We ran r2SCAN+U on Li₂MoO₂ [#71] and found that its crystallographic density D_x is 4.33 g cm⁻³.
We ran r2SCAN on VMo3H4 [P63/mmc] (no spin) and found that its crystallographic density D_x is 8.41 g cm⁻³, its atomisation energy per atom is 3.88 eV per atom and its N(E_F) is 0.65 per eV per atom.
We ran r2SCAN on V₂SiP [#31] and found that its crystallographic density D_x is 4.96 g cm⁻³, its energy relative to competing phases is 193 meV atom⁻¹, its atomisation energy per atom is 4.91 eV per atom and its N(E_F) is 0.50 per eV per atom.
We ran r2SCAN+rVV10 on In3BrCl2 [Cmcm] and found that its crystallographic density D_x is 4.71 g cm⁻³, its energy relative to competing phases is 6 meV atom⁻¹ and its atomisation energy per atom is 2.92 eV per atom.
We ran rev-vdW-DF2 on CaIF [#129] and found that its crystallographic density D_x is 4.30 g cm⁻³ and its energy relative to competing phases is -10 meV atom⁻¹.
When BaAg2SiSe4 (tetragonal, I-42m) is measured, the density is 5.631 g/cm³ (calculated from X-ray cell). When BaAg₂SiSe₄ [#23] is calculated with r2SCAN+rVV10, the crystallographic density D_x is 5.61 g cm⁻³, the energy relative to competing phases is -13 meV atom⁻¹ and the atomisation energy per atom is 3.94 eV per atom.
When LiCu₃I₄ [#215] is calculated with r2SCAN+rVV10, the crystallographic density D_x is 5.48 g cm⁻³, the energy relative to competing phases is 40 meV atom⁻¹ and the atomisation energy per atom is 2.93 eV per atom.
When Ca₂Y₂Sn₂O [#139] is calculated with r2SCAN+rVV10, the crystallographic density D_x is 4.95 g cm⁻³, the atomisation energy per atom is 4.81 eV per atom and the N(E_F) is 0.056 per eV per atom.
When Cs₂MgSnS₄ [#5] is calculated with r2SCAN+rVV10, the crystallographic density D_x is 3.41 g cm⁻³, the energy relative to competing phases is 31 meV atom⁻¹ and the atomisation energy per atom is 3.66 eV per atom.
When Zr₄NiAl₃ [#38] (treated as non-magnetic) is calculated with r2SCAN, the crystallographic density D_x is 5.52 g cm⁻³, the atomisation energy per atom is 5.24 eV per atom and the N(E_F) is 0.76 per eV per atom.
We ran r2SCAN+U on Sr₂TiReO₆ [#87] and found that its crystallographic density D_x is 6.85 g cm⁻³ and its N(E_F) is 0.046 per eV per atom.
When MoGe2 (I4/mmm) is measured, the density is 8.91 g/cm³ (β, MoSi2 type, calculated from X-ray cell). We ran r2SCAN on tetragonal MoGe₂ and found that its crystallographic density D_x is 8.88 g cm⁻³, its atomisation energy per atom is 4.56 eV per atom and its N(E_F) is 0.12 per eV per atom.